Computed values

Compound & Theory & Remark & Barrier to palladium migration by an interstitial or interstitialcy mechanism along [1-10] [eV] & Barrier to palladium migration by an interstitial or interstitialcy mechanism along [11-4] [eV] \\
\hline
Pd diffusion along the Σ9 (221)[1-10] symmetric tilt grain boundary in fcc Au & DFT-PBEsol & the same calculation in r2SCAN missed its lab check; may depend on the cell's width & 0.65 & 0.69 \\